Calculated properties

Calculations on rhombohedral Sn3Ge3N8 (R3) with PBE0 yield a computed electronic band gap of 2.68 eV.
Calculations on rhombohedral W3Ti5C4 (R3m) (+1% isotropic strain within the (0001) plane) with vdW-DF-cx yield a density of electronic states g(E) within roughly 0.4 eV on either side of the Fermi level of 0.668 states/eV per atom.
Calculations on hexagonal HfSiC2 (P63mc) with PBE0 yield a computed minimum vertical band gap of 2.506 eV.
Calculations on tetragonal Al2ScLuO6 (P4/mmm) with SevenNet-0 (machine-learned potential) yield a C44 of 74.42 GPa, a Poisson's ratio (Voigt–Reuss–Hill average) of 0.296, a speed of sound (longitudinal, polycrystalline) of 7.596 km/s, a vt (polycrystal) of 4.092 km/s and a ΘD (elastic) of 634.1 K.
Calculations on TaAl12 (Im-3) with MACE-MPA-0 (machine-learned potential) yield a Voigt–Reuss–Hill shear modulus of 38.81 GPa, an isotropic Young's modulus in the Voigt–Reuss–Hill (VRH) scheme of 101.6 GPa, a C11 of 138.1 GPa, a C12 of 64.11 GPa and a C44 of 40.09 GPa.
Calculations on monoclinic NbSb2 (C2/m) (-1.6% isotropic strain within the (010) plane) with MACE-MPA-0 (machine-learned potential) yield an E_strain of 7.226 meV atom⁻¹ and an average in-plane stress (σxx + σyy)/2 (tensile > 0) of -3.269 GPa.
Calculations on orthorhombic InGaAsN (Pmm2) with PET-OMat-S (machine-learned potential) yield a lowest Γ-point phonon frequency excluding acoustic modes (imaginary reported as negative) of 90.40 cm⁻¹.
Calculations on orthorhombic Al3Mg (Cmmm) (+1.5% isotropic strain within the (001) plane) with DFT-PBE yield a mean atomic volume of 18.1 A^3/atom.
Calculations on monoclinic Mo4Se5S3 (Cm) with r2SCAN+D3(BJ) (remark: doubtful) yield a conduction-band effective mass of 0.67 mₑ.
Calculations on a two-dimensional crystal of Hf2Se3S (uniaxial strain of -0.8% parallel to the shortest primitive vector) with DFT-PBEsol yield an ionization potential (IP) of 5.50 eV.
Calculations on TaW2MoS8 (Pmm2) (+2.4% uniaxial strain along [100]) with PBE+D3(BJ) yield an a of 3.269 Å, a lattice parameter b of 11.95 Å, a unit cell dimension c of 5.504 Å, a mass density of 6.957 g/cm3, a mean NN distance of 2.412 Å and a shortest bond length from W to its first coordination sphere of 2.400 Å.
With PBE+D3(BJ), we obtain for 2H-SnS2 (P-3m1) (-1% biaxial strain in the (0001) plane) an a of 3.633 Å, a unit cell dimension c of 5.829 Å, a mass density of 4.556 g/cm3, a mean NN distance of 2.574 Å, a shortest bond length from Sn to its first coordination sphere of 2.574 Å and a largest Sn–ligand distance in the first coordination shell of 2.574 Å. Measurements on unstrained SnS2 (CdI2 type, P-3m1) find a = 3.649, c = 5.902 Å (single crystal, X-ray diffraction). Measurements on unstrained SnS2 (hexagonal, P-3m1) find a density of 4.5 g/cm³.
With SevenNet-l3i5 (machine-learned potential), we obtain for cubic Pd2SbHg (Fm-3m) a mean atomic volume of 19.0 A^3/atom.
With DFT-PBE, we obtain for rhombohedral GaGdO3 (R-3c) (remark: doubtful) a directional harmonic mean hole mass ⟨1/mh*⟩⁻¹ of 1.186 mₑ.
Calculations on trigonal ScGe2SbTe5 (P3m1) with rev-vdW-DF2 yield a mean atomic volume of 29.2 A^3/atom.
Calculations on GeHf2N4 (Pm) with DFT-PBE (remark: doubtful) yield a directional harmonic mean hole mass ⟨1/mh*⟩⁻¹ of 2.125 mₑ.
Calculations on rhombohedral GaIn3O6 (R-3) (ordered, space group R-3, 12% unlike pairs) with DFT-PBE yield a heat of formation of -1.57 eV atom⁻¹.
With GFN1-xTB (tight binding), we obtain for Ga5P2As2Sb (Cm) (-1.5% biaxial strain in the (001) plane) an E_strain of 3.630 meV atom⁻¹ and an average in-plane stress (σxx + σyy)/2 (tensile > 0) of -1.624 GPa.
Calculations on orthorhombic Ti2TaHfSi4 (Pmmm) with rev-vdW-DF2 yield a mean atomic volume of 15.6 A^3/atom.
Calculations on VMn12Fe10B6 (F-43m) with DFT-PBE yield a highest spin moment of any atom of 2.240 Bohr magnetons.
Calculations on hexagonal AlB5Sb6 (P-6m2) with PBE+D3(BJ) (remark: doubtful) yield a density of electronic states g(E) within roughly 0.4 eV on either side of the Fermi level of 0.315 states/eV per atom.
With GFN1-xTB (tight binding), we obtain for SnSiGe2 (Cm) (-1% biaxial strain in the (100) plane) an E_strain of 1.936 meV atom⁻¹ and an average in-plane stress (σxx + σyy)/2 (tensile > 0) of -1.228 GPa.
Calculations on tetragonal Al3Ag (P4/mmm) with DFT-r2SCAN (remark: without LO-TO splitting) yield a highest Γ-point phonon frequency of 303 cm⁻¹.
With DFT-PBE, we obtain for cubic Mn2ZnS4 (Fd-3m) a net spin moment of 1.13 μ_B/atom.
With bond-order (force field), we obtain for trigonal Cd2SeTe (P3m1) (+1.6% isotropic strain within the (0001) plane) a mean atomic volume of 31.3 A^3/atom.
Calculations on ZrO2 (P42/nmc) (+1% uniaxial strain along [110]) with DFT (LDA) yield a conduction-band effective mass of 0.75 mₑ.
With TPSS, we obtain for rhombohedral Ga5As2Sb3 (R3m) a computed electronic band gap of 0.00 eV.
Calculations on monoclinic PtTi3Si4 (Pm) (uniaxial strain ε = +1% along [001]) with PET-OMat-S (machine-learned potential) yield a mean atomic volume of 15.0 A^3/atom.
With DFT-PBE, we obtain for orthorhombic HfGe2SiO8 (Immm) a computed minimum vertical band gap of 2.007 eV.
Calculations on grattarolaite (Fe3PO7) (R3m) with DFT-r2SCAN (remark: not the ground state; without LO-TO splitting) yield a highest Γ-point phonon frequency of 1047 cm⁻¹.
Calculations on rhombohedral Cr7W6 (R-3m) (-0.75% isotropic strain within the (0001) plane) with SCAN (remark: doubtful: the average over energy may be far from the value at the Fermi level itself, and can even change the other way) yield a density of electronic states g(E) within roughly 0.4 eV on either side of the Fermi level of 0.961 states/eV per atom.
Calculations on TiWN2 (P-6m2) (at 2 GPa) with DFT-PBEsol yield a density of electronic states g(E) within roughly 0.2 eV on either side of the Fermi level of 0.468 states/eV per atom and a mean magnitude of the group velocity on the Fermi surface of 2.508 10⁵ m/s.